Calculated properties

## BaPt4Al6 (space group P-6m2)
r2SCAN results
interband ε2 (3 eV): 9.4
interband ε2 (5 eV): 7.6

## Yb2Cu4As3 (space group P-62m)
r2SCAN results
interband ε2 (0.5 eV): 28
interband ε2 (0.75 eV): 21
interband ε2 (1 eV): 9.4
interband ε2 (1.25 eV): 8.5
interband ε2 (1.5 eV): 15
interband ε2 (2 eV): 9.8

## Sr4Pd3Ag (space group Pmm2)
r2SCAN results
interband ε2 (3 eV): 6.8
interband ε2 (5 eV): 3.1

## La2Rh3AlSi4 (space group P-4m2)
r2SCAN results
interband ε2 (0.5 eV): 62
interband ε2 (0.75 eV): 39
interband ε2 (1 eV): 30
interband ε2 (1.25 eV): 27
interband ε2 (1.5 eV): 20
interband ε2 (2 eV): 11

## Sc2InIrO8 (space group Cmmm)
r2SCAN results
interband ε2 (3 eV): 2.2
interband ε2 (5 eV): 1.1

## Mg2Rh3Ge2 (space group R3m)
r2SCAN results
interband ε2 (3 eV): 8.8
interband ε2 (5 eV): 7.9

## Rh3Ir2Pd (space group P4/mmm)
r2SCAN results
interband ε2 (0.5 eV): 256
interband ε2 (0.75 eV): 123
interband ε2 (1 eV): 72
interband ε2 (1.25 eV): 51
interband ε2 (1.5 eV): 44
interband ε2 (2 eV): 32

## Sc11Ir4Al9 (space group Cmmm)
r2SCAN results
interband ε2 (0.5 eV): 83
interband ε2 (0.75 eV): 54
interband ε2 (1 eV): 39
interband ε2 (1.25 eV): 28
interband ε2 (1.5 eV): 23
interband ε2 (2 eV): 18

## ScCu3Zn9 (space group C2/m)
r2SCAN results
interband ε2 (3 eV): 18
interband ε2 (5 eV): 5.3

## BaScZn10 (space group Pmmm)
r2SCAN results
interband ε2 (0.5 eV): 68
interband ε2 (0.75 eV): 36
interband ε2 (1 eV): 28
interband ε2 (1.25 eV): 28
interband ε2 (1.5 eV): 34
interband ε2 (2 eV): 27

## MgCuAl (space group Amm2)
r2SCAN results
interband ε2 (0.5 eV): 130
interband ε2 (0.75 eV): 106
interband ε2 (1 eV): 71
interband ε2 (1.25 eV): 59
interband ε2 (1.5 eV): 41
interband ε2 (2 eV): 29

## BaCa6Mg (space group R-3m)
r2SCAN results
interband ε2 (3 eV): 2.1
interband ε2 (5 eV): 2.8